Computed values

r2SCAN+rVV10//rev-vdW-DF2 predicts that O–P bond scission of PO* to O* + P* over Pt(111) (remark: the same calculation in rev-vdW-DF2 missed its lab check) has an ETS − EIS, with the adsorbed reactant as initial state of 2.33 eV.
HSE06 + one-dimensional multiphonon theory gives As on Si's site next to Pt on Si's site in diamond cubic Si (space group Fd-3m) (net spin 0 μB at charge +1 and 1 μB at charge 0) (remark: from an extrapolated curve; other routes probably dominate; such values missed their lab check badly, and real capture can be far faster) a direct MPE electron capture cross section at 300 K (initial charge +1) of 1.7e-19 cm², a direct MPE electron capture cross section at 150 K (initial charge +1) of 2.8e-21 cm², a direct MPE electron capture cross section at 450 K (initial charge +1) of 2e-18 cm², a direct multiphonon rate coefficient for electron capture at T = 300 K into the defect with initial charge q = +1 of 3.6e-12 cm³/s, a thermal activation energy of σn near 300 K, electron capture at q = +1 of 0.16 eV and a hole-capture cross section of the 0 charge state at 300 K, direct multiphonon process of 5.5e-20 cm².
r2SCAN gives Al on Hf's site next to Sn on Hf's site in monoclinic HfO2 (space group P21/c) (in its lowest form at each charge) (remark: not checked against measurements) a lowest principal value of the defect elastic dipole, q = -3, Fermi energy at the valence-band maximum (expansion positive) of 1.8 eV, a median eigenvalue of Pij for q = -3 and EF = Ev (positive = lattice expansion) of 12.8 eV and a largest principal value of the elastic dipole tensor in charge state -3 with the Fermi level at the VBM (positive for lattice expansion) of 28.6 eV.
HSE06 predicts that substitutional Co on the Al site in α-Al₂O₃ (charge +1, spin 1/2, about C3 symmetry, nucleus: Al with 6 O at 1.84 to 2.04 Å, 3.57 Å from the atom with the most spin, mean of 3 alike) (remark: the isotropic part lacks core polarization) has a smallest-magnitude principal component of A(²⁷Al) of 0.99 MHz, an aluminum-27 A-tensor principal value ranked second by magnitude of 1.09 MHz and a largest-magnitude principal component of A(²⁷Al) of 2.81 MHz.
PBEsol predicts that the band of the O-H stretch of OH bonded to La (one mode per cell) at the reacting site before the step La-O-H* + HfCl4 → La-O-HfCl3* + HCl (earlier: LaCp3 binds at O-H and loses Cp as CpH, then H2O replaces the grafted group's Cp with OH, releasing CpH (twice)) on SiO₂(101) (α-cristobalite, 4.9 single silanols/nm²) (1.6 nm² supercell) (remark: not checked against measurements; other bonds also changed, which the equation doesn't show) has an infrared band strength per cell for out-of-plane polarisation of 70 km/mol.
r2SCAN-D4/SMD//B3LYP-D4 gives the aqueous cleavage of the Si-Si bond of SiH(OSiH3)(SiH3)-SiH3 (a cluster model of silicon's native oxide) by F⁻ with NH4⁺ (1 M pre-complexed etchant, +3 explicit H2O, associative route) (remark: this method missed its lab check) a Gibbs free energy barrier at 25 °C (largest rise from the reactants or any preceding minimum) of 81.0 kJ mol⁻¹ and a log10 k (Eyring, per bond, k in s⁻¹, 25 °C, 1 M preassociated etchant) of -1.4.
r2SCAN+rVV10//rev-vdW-DF2 gives the elementary step cyclo[C(CHCH)CHCHCHCH]_ads → cyclo[C(CHC)CHCHCHCH]_ads + H_ads at the Al-terminated Ni₂Al₃(101̄1) surface (remark: the same calculation in rev-vdW-DF2 missed its lab check) an ETS − EIS, with the adsorbed reactant as initial state of 0.93 eV.
PBE0-D3(BJ)/SMD//B3LYP-D4 with no outer waters predicts that the aqueous conversion of [Cu(NH3)5(H2O)]³⁺ (octahedral, triplet) to [Cu(NH3)5]³⁺ (square pyramidal, singlet) (mass-balanced with liquid-phase water) (remark: not checked against measurements) has a ΔG° at 25 °C of 14.3 kJ mol⁻¹.
HSE06 gives As on O's site in monoclinic ZrO2 (space group P21/c) (on the O site with 3 Zr neighbours at a mean 2.09 Å, net spin 1 μB at charge +6 and 0 μB at charge +5, in a metastable form at charge +6) (remark: it has rearranged away from the named sites; one charge is never the lowest (negative U); an unsure charge correction; from an extrapolated curve; such values missed their lab check) a ΔE_rel at q = +6, initial geometry q = +5 of 1.08 eV and a S (q = +6, from the q = +5 geometry) of 25.
RPBE ΔSCF on r2SCAN+rVV10 geometries gives a C atom (in C6H14N; bonded to H, N and 2 C; C-N 1.50 Å, C-C 1.53 Å) of the adsorbed product of the step SiH3(NiPr2) → SiH3* + NiPr2* on Mo(110), with half a layer of O in threefold hollows (2×1) (coverage 0.89 per nm²) (remark: its lab check passed, but had no case like this; the product may have lower forms) a BE(C 1s) relative to the Fermi edge with single-line experimental calibration of 285.11 eV.
rev-vdW-DF2 gives the splitting of surface-bound N₂H₄ into surface-bound NH₂NH and H on the ruthenium (101̄5) surface already carrying 1.8 ethylcyclopentadienyl ligands per square nanometer (1.69 nm² surface supercell) (remark: this method missed its lab check on clean surfaces' barriers) an ETS − EIS, with the adsorbed reactant as initial state of 0.62 eV and a reverse reaction barrier with respect to separately adsorbed products of 1.61 eV.
r2SCAN + T-matrix and Boltzmann transport gives interstitial Fe in diamond-cubic Ge (space group Fd-3m) (neutral, 2 unpaired electrons) (remark: this method missed its lab check; leaves out scattering by the defect's spin or reorientation; sensitive to a small gap between the defect's levels) a lattice thermal conductivity at 300 K for a defect concentration of 1 × 10¹⁷ cm⁻³ of 60.3 W m-1 K-1, a lattice thermal conductivity at 300 K for a defect concentration of 1 × 10¹⁸ cm⁻³ of 60.0 W m-1 K-1, a phonon thermal conductivity at 300 K and a defect density of 1 × 10¹⁹ cm⁻³ of 56.9 W m-1 K-1, a κph (T = 300 K, N_def = 1 × 10²⁰ cm⁻³) of 42.4 W m-1 K-1 and a lattice part of the thermal conductivity at 300 K with 1 × 10²¹ defects per cm³ of 21.0 W m-1 K-1.
DD-PBE0 on HSE06 geometries predicts that the C-Sc pair (C_Si–Sc_Si) in 4H-CSi (4H polytype, charge 0, spin 1/2, on the hexagonal site of Si and the quasi-cubic site of Si, about Cs symmetry, nucleus: Sc with 4 C at 2.10 to 2.23 Å, part of the defect, 3.0 Å from the atom with the most spin) has an atomic spin population (Voronoi partitioning) of 0.009 electrons.
rev-vdW-DF2 predicts that the reaction IrCp(CO)2* → Ir(CO)2* + (Cp)* on Ir(211) precovered with 7.7 CO per nm² (1.82 nm² surface supercell) (remark: this method missed its lab check on clean surfaces' barriers; the saddle has no imaginary mode on a rigid slab; the clean surface's value is doubtful) has an ETS(covered) − ETS(clean), both relative to the gas phase of 2.09 eV.